DFT results

compound; system; functional; ¹⁷O A_iso [MHz]; A_dip(¹⁷O) (A∥ = A_iso + 2A_dip) [MHz]; ¹⁷O quadrupole coupling constant [MHz]; spin density integrated over the atom's Voronoi cell [electrons]
m-HfO2; F_O–Lu_Hf pair, charge +1, spin 1/2, on the O site with 3 Hf at a mean 2.08 Å, about C1 symmetry, nucleus: O with 3 Hf at 2.06 to 2.17 Å, 2.52 Å from the atom with the most spin; PBEsol on HSE06 geometries; -16.5; -27.9; -2.70; 0.182